* amorphous oxide of In and Ga in the atomic ratio 1:1, O atom (bonded to 2 In and 2 Ga at 1.88 to 2.45 Å), melt-quench model no. 7, without defects: LAK on r2SCAN geometries (remark: such values missed their lab check; a learned potential made the glass) oxygen-17 quadrupolar coupling C_Q 2.83 MHz